AuClCsF2 [C2/m] by DFT (r2SCAN) => mean distance from Cs to its 9 nearest neighbours 3.308 Å